Simulation summary

scalar-relativistic r2SCAN run on isolated neutral S–Sb diatomic system, collision: head-on, energy: CM frame, electronic state: lowest found (remark: not checked against measurements) finished: apsis of the collision at 1 eV = 1.765 angstrom, apsis of the collision at 3 eV = 1.704 angstrom, apsis of the collision at 10 eV = 1.566 angstrom, apsis of the collision at 30 eV = 1.364 angstrom, apsis of the collision at 100 eV = 1.074 angstrom, apsis of the collision at 300 eV = 0.816 angstrom
DFT (r2SCAN) run on N at the bcc Mo Σ3(110) twist grain boundary, solute coverage of one atom per 0.84 nm² (remark: only its sign was checked against measurements) finished: free-surface minus interface segregation energy per solute atom (Rice-Wang, negative = embrittling), with the most stable site on either fracture surface = -1.11 eV, change in work of separation per area, solute in the most favourable surface site on either side of the fracture = -0.21 J/m2
r2SCAN+rVV10 run on (000-1)-oriented 4H-SiC with an otherwise H-saturated surface, reaction H(g) + CH3* → CH4(g) (abstraction by a radical) at a surface C atom, a neighbouring C is H-terminated, 0.98 nm² supercell finished: TS bond length of the new H-C bond = 1.50 angstrom, C-C distance at the transition state (a bond that the reaction breaks) = 1.90 Å, imaginary wavenumber of the transition state (lower limit) = 1278 cm^-1
ωB97M-V/SMD//B3LYP-D4 run on the aqueous cleavage of the Si-O bond of Si(OSiH3)2(OH)-OH (a cluster model of SiO2) by HF with H3O⁺, 3 further explicit waters, etchant at 1 mol/L, its parts already together, associative path (remark: this method missed its lab check) finished: ΔG‡(25 °C, largest rise from reactants or any earlier minimum) = 66.5 kJ/mol, common logarithm of the transition-state theory (TST) rate per bond per second with 1 molar pre-associated etchant at 25 °C = 1.1
DFT (r2SCAN) run on bixbyite In2O3, gallium–vacancy defect pair (GaIn–VIn), defect charge -3, sites: In (6 × O at 2.18 Å) and In (6 × O at 2.13–2.23 Å) (remark: such values missed their lab check, which had only other elements) finished: In 3d EB(defective) − EB(pristine) in the initial-state picture for an atom 2.6 Å from the defect centre = -1.24 eV, In 3d EB(defective) − EB(pristine) in the initial-state picture for an atom 3.0 Å from the defect centre = -1.20 eV, initial-state chemical shift of the In 3d binding energy with respect to the defect-free host, averaged over 2 atoms located 3.8 Å from the center of the defect = -1.23 eV, In 3d EB(defective) − EB(pristine) in the initial-state picture for an atom 4.5 Å from the defect centre = -1.24 eV
one-shot HSE06 on r2SCAN+rVV10 orbitals and geometries run on a free-standing (001) film of 4 cation layers cut from tetragonal (P42/nmc) HfO2, indexed on a 3.6 × 3.6 × 5.2 Å cell, bare (remark: not checked against measurements; it may have no barrier to the lower form; only metastable; the k-mesh can miss a band edge) finished: EA (bulk band edge, mean of both faces) = 2.55 eV
harmonic transition-state theory on RPBE//rev-vdW-DF2 run on surface decomposition of SiH3I* to SiH2I* + H* on the Si termination of TaSi2(10-12) (remark: it probably has a faster way to split; the saddle is mainly another motion than the bond's breaking; the reactant is unbound in this method, so this means little) finished: log10 of the forward rate constant in s⁻¹ at 200 °C = 12.5, log10 of the forward rate constant in s⁻¹ at 300 °C = 12.4, log10 of the forward rate constant in s⁻¹ at 400 °C = 12.3
DD-RSH-CAM run on Al7BN8 (Cm, No. 8), hafnium at the aluminum position (HfAl), ordered compound, not a random alloy, Wyckoff site 4b, 4 × N at d_avg = 1.90 Å (remark: a lower state may be missing; spin-orbit coupling matters here, and is left out; less sure for a partly filled d or f shell; this method missed its lab check) finished: (+1/0) level relative to the valence band maximum = 4.32 eV, (+1/0) level's depth below the conduction band minimum = 1.60 eV, (0/−1) level relative to the valence band maximum = 4.68 eV, (0/−1) level's depth below the conduction band minimum = 1.23 eV
LAK on r2SCAN geometries run on amorphous indium zinc oxide with an atomic In:Zn ratio of 1:5, O atom (bonded to 4 Zn at 1.89 to 2.28 Å), pristine, quenched model 2 (remark: such values missed their lab check; a learned potential made the glass) finished: ¹⁷O NMR quadrupolar coupling parameter C_Q = -2.60 MHz
optB88-vdW//rev-vdW-DF2 run on dissociation of adsorbed SiClF2 into adsorbed SiF2 and Cl on the Co/Si-terminated CoSi2(110) surface (remark: the same calculation in rev-vdW-DF2 missed its lab check; the saddle has no imaginary mode on a rigid slab) finished: activation energy (Ea) relative to the adsorbed reactant state = 0.20 eV
DFT (PBEsol) run on zinc blende AlN with Yb on 4.17% of the cation sites, stress-free, one quasi-random Al46Yb2N48 cell (remark: not checked against measurements) finished: relative energy with respect to the wurtzite phase = 50.9 meV per formula unit
r2SCAN ΔSCF on r2SCAN+rVV10 geometries run on a-InGaZnO4 (6.9 OH/nm²), Si atom (in Cl5Si2; bonded to 3 Cl and Si) of the adsorbed product of the step O-H* + Si2Cl6 → O-Si(SiCl3)Cl2* + HCl (SiCl3 = trichlorosilyl), adsorbed at a surface density of 0.86 × 10¹⁴ per cm² (remark: not checked against measurements; one small patch, and a learned potential made the glass; the surface is metastable, as it has a lower form; the product may have lower forms) finished: Si 2p3/2 core-level shift (CLS) from the line of Si with bonds to 3 Cl and to Si in gas-phase Si2Cl6 = -1.28 eV, initial-state contribution to the Si 2p3/2 core-level shift relative to Si bonded to 3 Cl and Si in gas-phase Si2Cl6 = -0.42 eV, final-state contribution to the Si 2p3/2 core-level shift relative to Si bonded to 3 Cl and Si in gas-phase Si2Cl6 = -0.86 eV
DFT (PBEsol) run on anatase TiO2 with 1 C for Ti in 8 formula units, stress-free, space group P1, the ideal anatase cell's axes a ≤ b, single domain at 0 K and fixed strain (remark: the same calculation in r2SCAN+rVV10 missed its lab check; the cell is polar, so this may be a frozen ferroelectric's response) finished: smallest principal component of the static permittivity tensor = 22.0, median eigenvalue of the static permittivity tensor εs = 37.4, static dielectric constant εs (largest principal component) = 44.7
rev-vdW-DF2//r2SCAN+rVV10 run on a-Al2O3 (7.2 OH/nm²), reaction O-H* + Mo(PhEt)2 → O-Mo(PhEt)(PhEt·H)* (Mo(PhEt)2 = bis(ethylbenzene)molybdenum) at a full inhibitor layer of ethanol (bound by EtOH + OH* → C2H5O* + H2O; 5.4 per nm²), less one molecule per cell,, surface cell area 1.11 nm² (remark: not checked against measurements; a spectator ligand has slipped on or left its metal; an unconfirmed saddle; crowded by its periodic images; one patch of a glass that a learned potential made; the slab has a lower form) finished: activation barrier relative to the adsorbed state = 2.68 eV
RPBE ΔSCF on r2SCAN+rVV10 geometries run on clean (111) surface of platinum, C atom (in C8H10O2Ru; bonded to O and Ru, and to Pt of the surface; one of 2 alike) of the adsorbed product of the step Ru(dmbd)(CO)3 → Ru(dmbd)(CO)2* + CO* (dmbd = 2,3-dimethylbutadiene), adsorbed at a surface density of 0.94 × 10¹⁴ per cm² (remark: not checked against measurements; the program warned about the relaxation's electronic state; the product may have lower forms) finished: chemical shift ΔEb of the C 1s photoelectron line, aligned to vacuum by adding the pre-adsorption work function and referred to C attached to O and Ru in gas-phase Ru(dmbd)(CO)3 = -1.45 eV
r2SCAN on HSE06 geometries run on α-quartz SiO2 (P3221, No. 154), fluorine–hydrogen defect pair (F_{i}–H_{i}), charge -1, spin 1/2, about C1 symmetry, nucleus: Si with 4 O at 1.66 to 1.72 Å and 1 F at 1.70 Å, 2.18 Å from the atom with the most spin (remark: this charge is never the stable one) finished: spin density integrated over the atom's Voronoi cell = 0.000 electrons
LAK on r2SCAN geometries run on amorphous mixed oxide of indium, gallium and zinc in the atomic proportions 3:2:1, H on metal at an O vacancy holding one H (charge +1) (remark: such values missed their lab check, which had only other elements; a learned potential made the glass; some sites include a lasting rearrangement of the glass) finished: ²H quadrupole coupling e²qQ/h (C_Q), average magnitude over 6 sites = 0.050 MHz, lowest absolute value of C_Q(²H) across 6 sites = 0.032 MHz, max abs(C_Q) for ²H over 6 sites = 0.072 MHz, site-to-site variation in the absolute ²H quadrupole coupling constant C_Q (1σ, 6 sites) = 0.018 MHz
ωB97M-V/SMD//B3LYP-D4 run on aqueous Ge-Si scission with HCl as the etching species (GeH2(SiH3)-SiH3 cluster for SiGe), 3 more waters included explicitly, 1 mol dm⁻³ etchant with its components already associated, proceeds directly with no adduct (remark: this method missed its lab check; ωB97M-V's barriers for Ge and SiGe are far above those from measured etch rates) finished: gas-phase ΔEel part of the activation Gibbs energy at 25 °C = 112.7 kJ/mol, continuum solvation component of the Gibbs free energy barrier at 25 °C = 11.4 kJ/mol, zero-point energy contribution to the Gibbs free energy of activation at 25 °C = -11.4 kJ/mol, thermal enthalpy contribution to ΔG‡ at 25 °C = 7.9 kJ/mol, entropy correction (-TΔS) to the Gibbs activation energy at 25 °C = 31.9 kJ/mol
DFT (PBEsol) run on Ru (P63/mmc), W on Ru's site at the prismatic ⟨a⟩ edge dislocation, Burgers vector 1/3⟨11-20⟩, line along [0001], glide plane (1-100), one defect per 8.5 Å of line finished: nearest-neighbor distance of W at the dislocation core = 2.57 angstrom, Loewdin partial charge of the tungsten atom at the dislocation core = 0.24 e, lowest-energy site to core center distance = 3.4 angstrom, excess Voronoi volume of its most stable site in the clean dislocation core = 9.2 %
harmonic transition-state theory on rev-vdW-DF2 run on cleavage of hydrogen from surface-bound CH2C(C)CH2, with CH2C(C)CH and H both staying adsorbed, on tetragonal MoSi2(112) terminated by silicon (remark: this method missed its lab check on barriers; the surface itself rearranges) finished: log10 of the forward rate constant in s⁻¹ at 200 °C = 0.3, log10 of the forward rate constant in s⁻¹ at 300 °C = 2.4, log10 of the forward rate constant in s⁻¹ at 400 °C = 3.8, log10 of the site-normalized backward rate constant in s⁻¹ at unit coverages, 300 °C = 0.6
scalar-relativistic r2SCAN run on an isolated pair of neutral La and Ir atoms, lowest electronic state found, head-on collision, by centre-of-mass energy (remark: not checked against measurements; r2SCAN's free La atom has a configuration that isn't the lowest in ωB97M-V; lacks spin-orbit coupling, which matters here) finished: apsis of the collision at 1 eV = 1.719 angstrom, apsis of the collision at 3 eV = 1.684 angstrom, apsis of the collision at 10 eV = 1.595 angstrom, apsis of the collision at 30 eV = 1.449 angstrom, apsis of the collision at 100 eV = 1.232 angstrom, apsis of the collision at 300 eV = 1.012 angstrom
HSE06 ΔSCF on r2SCAN+rVV10 geometries run on F/AlN(0001) at θ = 0.75 F per surface Al, surface F atom (bonded to Al; 0.2 Å below the adsorbate-free surface's top heavy atom) beside reacted HCl (split into Cl (on Al) and H (on F)), adsorbed at a surface density of 1.00 × 10¹⁴ per cm² (remark: its lab check passed, but had no case like this; the slab has an unscreened polarization field; the slab's own field lowers the top's lines by roughly 0.55 eV against the substrate's; other products may be lower) finished: BE(F 1s) relative to E_vac of the surface prior to adsorption (single-line experimental calibration) = 690.78 eV
DFT (r2SCAN) run on amorphous In-Ga-Zn oxide (In:Ga:Zn = 5:1:3), O atom (bonded to 2 In and 2 Zn; 3.66 Å from the defect) at interstitial H (charge +1; as a hydroxyl; nearest metals Zn at 2.4 Å, In at 2.7 Å, Ga at 2.8 Å, In at 2.8 Å and Zn at 3.0 Å) (remark: not checked against measurements; a learned potential made the glass; without the cell's charged background, about 0.2 eV higher per unit of positive charge; with the core hole its sign may differ) finished: initial-state O 1s core-level shift (CLS) from the mean O binding energy in the defect-free film = 0.04 eV, O 1s binding energy shift in the initial-state approximation, relative to the same atom without the defect = 0.20 eV
B2GP-PLYP-D3(BJ)//ωB97X-D3(BJ) run on gas-phase dissociative ionization e⁻ + PH2(iPr) → PH(iPr)⁺ (rearranged) + H + 2 e⁻ (remark: not checked against measurements) finished: thermodynamic energy threshold E_thr at 0 K = 11.14 eV